DFT results

* ordered Ta0.5Nb0.5Te2 in #156, superlattice with a 2 + 2 repeat: OFR2 DOS within ~0.4 eV of E_F 0.754 states/eV per atom
* Zr-Sn compound ZrSn in #63: DFT (r2SCAN) DOS within ~0.4 eV of E_F 0.452 states/eV per atom
* HfZrNi2Cu2Al2 in P-3m1, 2 + 2 superlattice: hybrid DFT (HSE06) DOS within ~0.4 eV of E_F 0.362 states/eV per atom
* LaZrP2 (lanthanum zirconium phosphide) in #166: DFT (LDA) DOS within ~0.4 eV of E_F 0.400 states/eV per atom
* AgCuAuI4 (silver copper gold iodide) in #82: hybrid DFT (HSE06) DOS within ~0.4 eV of E_F 0.604 states/eV per atom
* Hf4CuZnGa2 in R-3m: optB88-vdW DOS within ~0.4 eV of E_F 0.641 states/eV per atom
* Ta2Rh2Cu2Ni3Pt3 in R3m, 1 + 1 superlattice: hybrid DFT (HSE06) DOS within ~0.4 eV of E_F 0.563 states/eV per atom
* Ti-Ni-Pt compound Ti4NiPt in #123, superlattice with a 1 + 1 repeat: EV93 DOS within ~0.4 eV of E_F 0.811 states/eV per atom
* Mo-Fe-Co-Ni compound Mo2Fe3Co2Ni3 in #7, superlattice with a 2 + 2 repeat: DFT-PBEsol DOS within ~0.4 eV of E_F 1.193 states/eV per atom, spin polarization near E_F -17.23 %, maximum site-projected spin moment 2.027 Bohr magnetons
* WFePt2 in P4/mmm: DFT (LDA) DOS within ~0.4 eV of E_F 0.722 states/eV per atom, spin polarization near E_F -28.97 %, modulus of rigidity (Hill average) 149.4 GPa, Hill Young's modulus E_H 381.8 GPa, stiffness matrix element C11 571.4 GPa, stiffness matrix element C12 94.82 GPa
* Cu-Ir-Al compound CuIrAl4 in #123, superlattice with a 1 + 1 repeat: hybrid DFT (HSE06) DOS within ~0.4 eV of E_F 0.338 states/eV per atom
* rock-salt hafnium mononitride: AM05 DOS within ~0.4 eV of E_F 0.302 states/eV per atom
* Ta-Nb-Fe-Pt compound Ta2Nb2FePt in #65, superlattice with a 2 + 2 repeat: DFT-PBEsol DOS within ~0.4 eV of E_F 1.036 states/eV per atom, modulus of rigidity (Hill average) 65.55 GPa, Hill Young's modulus E_H 179.6 GPa, Poisson's ratio (Hill) 0.370, speed of sound (longitudinal, polycrystalline) 4.840 km s⁻¹, aggregate shear-wave velocity V_S 2.196 km s⁻¹
* Ta-Ru compound TaRu in #129: revTPSS DOS within ~0.4 eV of E_F 0.860 states/eV per atom
* A15 Cr3Ge: DFT-PBEsol DOS within ~0.4 eV of E_F 0.752 states/eV per atom
* ordered Hf0.5Zr0.5Ge in #26, superlattice with a 2 + 2 repeat: DFT-PBEsol DOS within ~0.4 eV of E_F 0.295 states/eV per atom
* HfVTe4 in P-3m1, 2 + 2 superlattice: rVV10 DOS within ~0.4 eV of E_F 0.615 states/eV per atom, spin polarization near E_F 56.53 %, modulus of rigidity (Hill average) 15.22 GPa, Hill Young's modulus E_H 39.66 GPa, stiffness matrix element C11 61.40 GPa, stiffness matrix element C12 32.37 GPa
* Sc3B in R-3m: LDA (VWN) DOS within ~0.4 eV of E_F 1.462 states/eV per atom
* Ni3Sn in P63/mmc: DFT-PBEsol DOS within ~0.4 eV of E_F 0.809 states/eV per atom
* Co-Ir-Rh compound Co2Ir2Rh in #83, superlattice with a 1 + 1 repeat: DFT-PBEsol DOS within ~0.4 eV of E_F 1.381 states/eV per atom, spin polarization near E_F -1.44 %, maximum site-projected spin moment 1.077 Bohr magnetons
* Hf-Sc-Cu compound HfSc2Cu in #123: BEEF-vdW DOS within ~0.4 eV of E_F 1.159 states/eV per atom
* D019 WIr3 in P63/mmc: DFT-PBEsol DOS within ~0.4 eV of E_F 0.553 states/eV per atom
* Hf-Nb compound HfNb2 in #63: BLYP DOS within ~0.4 eV of E_F 1.324 states/eV per atom
* Ba2Mg4Au2ZnCd in #99, superlattice with a 1 + 1 repeat: HSEsol+SOC DOS within ~0.4 eV of E_F 0.556 states/eV per atom